{"formula": "MgCo5Ga4", "sg": "P4/mmm, No. 123", "case": "(110) surface plane, 8.1 Å thick film", "xc": "HSE06 hybrid DFT", "remark": "doubtful", "largest local magnetic moment (spin contribution) [μ_B]": 1.922}
{"formula": "Cd3S2Se", "sg": "Immm, No. 71", "case": "neutral Cd vacancy (site 1 of 2), 30-atom supercell, elemental reference states", "xc": "r2SCAN meta-GGA", "defect formation energy [eV]": 2.89}
{"formula": "stannite Cu2ZnSiTe4", "sg": "I-42m", "case": "S substituting for Te, 1 in 16", "xc": "r2SCAN meta-GGA", "substitution energy [eV]": -0.52}
{"formula": "NiSi (nickel monosilicide)", "case": "film, in (001) orientation,, about 8 Å thick, with platinum in place of the outermost nickel", "xc": "DFT (PBEsol)", "average DOS within approximately ±0.2 eV of the Fermi level [states/eV per atom]": 0.379}